Relaxed structures from a DFT study of the etch step (*Ge)2(*GeF)GeF + H(g) → (*Ge)2GeHF + *GeF• (H• breaking the Ge-Ge dimer bond) on Ge(100)-(2×1), with one F on each dimer atom

They can include metastable forms, forms that only their symmetry keeps from distorting, and reference structures, such as a clean host or a free molecule. Many lattices were held, and may come from another functional. Learned potentials proposed many of the starting structures, and made any amorphous part.

A slab (8 F, 56 Ge and 17 H atoms, net moment 1 μB), relaxed in r2SCAN+rVV10 with the first 32 atoms held:
81
Lattice="11.3135 0 0 0 11.3135 0 0 0 25" pbc="T T F"
H 3.677 0.849 6.007
H 9.331 0.846 6
H 4.808 1.98 6.007
H 10.467 1.982 6
H 0.846 3.674 6
H 6.505 3.677 6.007
H 1.982 4.811 6
H 7.637 4.808 6.007
H 3.674 6.503 6
H 9.334 6.505 6.007
H 4.811 7.639 6
H 10.465 7.637 6.007
H 0.849 9.334 6.007
H 6.503 9.331 6
H 1.98 10.465 6.007
H 7.639 10.467 6
Ge 2.828 0 6.937
Ge 8.485 0 6.937
Ge 0 2.828 6.937
Ge 5.657 2.828 6.937
Ge 2.828 5.657 6.937
Ge 8.485 5.657 6.937
Ge 0 8.485 6.937
Ge 5.657 8.485 6.937
Ge 1.414 1.414 8.352
Ge 7.071 1.414 8.352
Ge 4.243 4.243 8.352
Ge 9.899 4.243 8.352
Ge 1.414 7.071 8.352
Ge 7.071 7.071 8.352
Ge 4.243 9.899 8.352
Ge 9.899 9.899 8.352
Ge 11.293 0.013 9.76
Ge 2.828 2.836 9.764
Ge 8.506 2.803 9.762
Ge 0.012 5.642 9.761
Ge 5.635 5.674 9.755
Ge 2.847 8.465 9.763
Ge 8.46 8.519 9.775
Ge 5.676 11.297 9.771
Ge 4.261 1.415 11.134
Ge 7.065 4.24 11.092
Ge 9.893 7.075 11.111
Ge 1.408 9.893 11.107
Ge 9.907 1.41 11.246
Ge 1.427 4.247 11.217
Ge 4.247 7.071 11.241
Ge 7.072 9.926 11.283
Ge 5.674 2.852 12.515
Ge 8.484 5.622 12.482
Ge 11.303 8.484 12.501
Ge 2.827 11.299 12.489
Ge 0.021 2.827 12.666
Ge 2.807 5.668 12.683
Ge 5.665 8.466 12.708
Ge 8.497 0.04 12.759
Ge 1.453 1.348 14.014
Ge 4.257 4.198 14.01
Ge 9.824 4.229 13.979
Ge 7.139 6.98 14.021
Ge 1.334 7.105 14.037
Ge 4.169 9.914 14.022
Ge 7.044 1.563 14.105
Ge 9.941 9.829 14.06
Ge 5.121 0.502 15.21
Ge 3.338 2.291 15.239
Ge 10.765 6.095 15.249
Ge 6.045 5.218 15.32
Ge 9.014 7.914 15.28
Ge 2.289 8.989 15.286
Ge 0.518 10.786 15.276
Ge 7.32 3.179 15.984
F 8.97 3.52 16.502
F 5.382 5.922 16.777
F 5.554 0.084 16.851
F 2.95 2.728 16.881
F 11.259 5.703 16.868
F 8.556 8.339 16.905
F 2.728 8.584 16.918
F 0.083 11.253 16.896
H 6.694 2.576 17.248

A slab (8 F, 56 Ge and 17 H atoms, net moment 1 μB), relaxed in r2SCAN+rVV10 with the first 32 atoms held:
81
Lattice="11.3135 0 0 0 11.3135 0 0 0 25" pbc="T T F"
H 3.677 0.849 6.007
H 9.331 0.846 6
H 4.808 1.98 6.007
H 10.467 1.982 6
H 0.846 3.674 6
H 6.505 3.677 6.007
H 1.982 4.811 6
H 7.637 4.808 6.007
H 3.674 6.503 6
H 9.334 6.505 6.007
H 4.811 7.639 6
H 10.465 7.637 6.007
H 0.849 9.334 6.007
H 6.503 9.331 6
H 1.98 10.465 6.007
H 7.639 10.467 6
Ge 2.828 0 6.937
Ge 8.485 0 6.937
Ge 0 2.828 6.937
Ge 5.657 2.828 6.937
Ge 2.828 5.657 6.937
Ge 8.485 5.657 6.937
Ge 0 8.485 6.937
Ge 5.657 8.485 6.937
Ge 1.414 1.414 8.352
Ge 7.071 1.414 8.352
Ge 4.243 4.243 8.352
Ge 9.899 4.243 8.352
Ge 1.414 7.071 8.352
Ge 7.071 7.071 8.352
Ge 4.243 9.899 8.352
Ge 9.899 9.899 8.352
Ge 11.292 0.021 9.766
Ge 2.827 2.839 9.766
Ge 8.514 2.8 9.766
Ge 0.004 5.641 9.767
Ge 5.637 5.677 9.761
Ge 2.846 8.468 9.763
Ge 8.475 8.487 9.766
Ge 5.673 11.31 9.767
Ge 4.269 1.436 11.148
Ge 7.075 4.24 11.095
Ge 9.879 7.046 11.148
Ge 1.412 9.902 11.107
Ge 1.405 4.228 11.214
Ge 4.241 7.074 11.242
Ge 7.086 9.91 11.214
Ge 9.903 1.411 11.265
Ge 2.828 0.011 12.492
Ge 5.701 2.873 12.544
Ge 8.441 5.616 12.543
Ge 11.305 8.485 12.492
Ge 0.011 2.839 12.701
Ge 2.796 5.647 12.657
Ge 5.668 8.518 12.657
Ge 8.476 11.302 12.702
Ge 1.463 1.36 14.038
Ge 4.258 4.215 14.007
Ge 1.362 7.119 14.008
Ge 7.1 7.058 14.009
Ge 9.956 9.849 14.037
Ge 4.194 9.952 14.006
Ge 7.042 1.47 14.053
Ge 9.841 4.272 14.051
Ge 5.138 0.521 15.245
Ge 10.792 6.173 15.245
Ge 2.314 9 15.233
Ge 3.354 2.31 15.259
Ge 9.006 7.96 15.261
Ge 0.528 10.786 15.282
F 9.919 1.4 15.425
Ge 5.669 5.645 15.374
Ge 8.636 2.678 15.52
F 6.825 4.491 16.096
H 4.989 6.323 16.567
F 2.821 8.497 16.829
F 5.575 0.083 16.877
F 2.954 2.779 16.891
F 11.233 5.73 16.875
F 8.537 8.365 16.892
F 0.239 11.07 16.972

A slab (8 F, 56 Ge and 17 H atoms, net moment 1 μB), relaxed in r2SCAN+rVV10 with the first 32 atoms held:
81
Lattice="11.3135 0 0 0 11.3135 0 0 0 25" pbc="T T F"
H 3.677 0.849 6.007
H 9.331 0.846 6
H 4.808 1.98 6.007
H 10.467 1.982 6
H 0.846 3.674 6
H 6.505 3.677 6.007
H 1.982 4.811 6
H 7.637 4.808 6.007
H 3.674 6.503 6
H 9.334 6.505 6.007
H 4.811 7.639 6
H 10.465 7.637 6.007
H 0.849 9.334 6.007
H 6.503 9.331 6
H 1.98 10.465 6.007
H 7.639 10.467 6
Ge 2.828 0 6.937
Ge 8.485 0 6.937
Ge 0 2.828 6.937
Ge 5.657 2.828 6.937
Ge 2.828 5.657 6.937
Ge 8.485 5.657 6.937
Ge 0 8.485 6.937
Ge 5.657 8.485 6.937
Ge 1.414 1.414 8.352
Ge 7.071 1.414 8.352
Ge 4.243 4.243 8.352
Ge 9.899 4.243 8.352
Ge 1.414 7.071 8.352
Ge 7.071 7.071 8.352
Ge 4.243 9.899 8.352
Ge 9.899 9.899 8.352
Ge 11.298 0.015 9.767
Ge 2.822 2.841 9.764
Ge 8.515 2.799 9.761
Ge 0.007 5.643 9.767
Ge 5.631 5.683 9.759
Ge 2.845 8.468 9.77
Ge 8.473 8.49 9.765
Ge 5.671 11.306 9.766
Ge 4.25 1.422 11.14
Ge 7.072 4.24 11.079
Ge 9.89 7.061 11.142
Ge 1.412 9.898 11.123
Ge 1.418 4.245 11.218
Ge 7.07 9.894 11.219
Ge 9.905 1.407 11.255
Ge 4.24 7.073 11.253
Ge 5.691 2.864 12.505
Ge 8.449 5.618 12.509
Ge 11.312 8.48 12.517
Ge 2.832 11.312 12.514
Ge 0.026 2.83 12.68
Ge 2.811 5.647 12.685
Ge 5.666 8.501 12.685
Ge 8.482 11.287 12.68
Ge 1.454 1.361 14.042
Ge 7.022 1.453 13.994
Ge 4.283 4.186 14.005
Ge 9.864 4.292 13.998
Ge 7.126 7.027 14.007
Ge 1.38 7.125 14.045
Ge 4.188 9.932 14.044
Ge 9.948 9.857 14.045
Ge 5.143 0.517 15.238
Ge 10.797 6.172 15.243
Ge 3.356 2.299 15.254
Ge 9.01 7.955 15.258
Ge 2.298 9.014 15.287
Ge 0.519 10.793 15.281
Ge 8.531 2.781 15.43
Ge 5.567 5.743 15.36
F 9.783 1.52 15.613
F 4.328 6.983 15.634
H 6.008 5.301 16.759
F 5.632 0.133 16.868
F 2.982 2.786 16.887
F 11.187 5.684 16.872
F 8.525 8.332 16.891
F 2.615 8.698 16.966
F 0.203 11.119 16.958
